Computed values

Within rMS-RPBEl, TaRhNiCu (I-4m2) is found to have an average DOS within approximately ±0.2 eV of the Fermi level of 0.455 states/eV per atom and a mean Fermi speed of 4.756 10⁵ m/s. Within HSE06, a slab cut parallel to the (001) plane of RaCrS2 (thickness ≈ 9 Å, indices referred to the ordered cell) (remark: doubtful) is found to have a calculated band gap of 0.80 eV. A slab cut parallel to the (100) plane of ordered Hg0.5Zn0.5S (≈10-Å-thick layer with the outermost S substituted by Se, indices in the ordered crystal's lattice basis) was studied in PBEsol+D3, where its VBM depth below vacuum equals 5.73 eV. Within r²SCAN+rVV10, a hexagonal MgCuP(10-10) slab (#189) (16.3 Å thick film) is found to have an average DOS within approximately ±0.2 eV of the Fermi level of 0.078 states/eV per atom. Within r²SCAN+SOC, a trigonal Ba2In6Sn(10-10) slab (#164) (11.7 Å thick film) (remark: doubtful: it includes the strain energy of another functional's geometry) is found to have a γ_surf of 0.45 J m⁻². A neutral W-on-Mo antisite in Nb2WMo (P4/mmm) (32-atom cell, from the pure elements) was studied in PET-OMAD-S (machine-learned potential), where its energy of formation equals 0.18 eV. Within PBEsol, the (100) surface of TaRu2Ge (I4/mmm) (10.3 Å film) is found to have a γ_surf of 2.51 J m⁻². V_Ir^0 (site 3 of 3) in tetragonal ordered LaIr2Sn1.5Ge0.5 (#115) (cell size N_atoms = 30) was studied in r²SCAN+SOC, where its average DOS within approximately ±0.4 eV of the Fermi level equals 0.512 states/eV per atom.